According to PBEsol at r2SCAN's lattice, a pair made of a missing oxygen atom and a hydrogen interstitial defect (v_O–H_i) in cubic O3Sc2 (charge state -1, C1 symmetry) has a mean H–Sc distance over 2 neighbors of the defect H atom in a 80-site cell with one k-point of 2.015 angstrom.